First-principles data

| Formula | Symmetry | Case | Method | Remark | Highest-frequency Γ mode without LO–TO splitting [cm⁻¹] | measured |
|---|---|---|---|---|---|---|
| cubic Al1 Cu2 Ru1 | Fm-3m | - | MACE-MPA-0 (machine-learned potential) | without LO-TO splitting | 268 | - |
| L12 ScPt<sub>3</sub> | - | +3% uniaxial strain along [001] | PET-MAD-S 1.6 (machine-learned potential) | without LO-TO splitting | 209 | - |
| antiperovskite Sr<sub>3</sub>NSb | Pm-3m | at 3 GPa | DFT (PBEsol) | without LO-TO splitting | 265 | - |
| cubic niobium monoxide | Pm-3m | at 1.5 GPa | PET-OMAD-S (machine-learned potential) | without LO-TO splitting | 489 | - |
| hexagonal tantalum mononitride | P6<sub>3</sub>/mmc | - | PET-OMAD-S (machine-learned potential) | without LO-TO splitting | 662 | - |
| ScInN2 | P-4m2 | -1.2% uniaxial strain along [001] | DFT (PBEsol) | without LO-TO splitting | 586 | - |
| germanium | - | at 6 GPa | PET-OMAD-S (machine-learned potential) | without LO-TO splitting | 311 | Ge (diamond, Fd-3m) at ambient pressure: highest zone-centre phonon = 300.6 cm⁻¹ (Raman) |
| rock-salt TiC | Fm-3m | - | DFT (PBEsol) | without LO-TO splitting | 539 | - |
| tetragonal Al3 As4 Ga1 | I-42m | - | DFT (PBEsol) | without LO-TO splitting | 371 | - |
| tetragonal Ag1 N2 P1 | I-42d | - | PET-MAD-S 1.6 (machine-learned potential) | without LO-TO splitting | 1068 | - |
| niobium iron antimonide half-Heusler | - | - | DFT (PBEsol) | without LO-TO splitting | 271 | - |
| cubic Ag1 Al1 Li2 | F-43m | - | PET-OMAD-S (machine-learned potential) | without LO-TO splitting | 398 | - |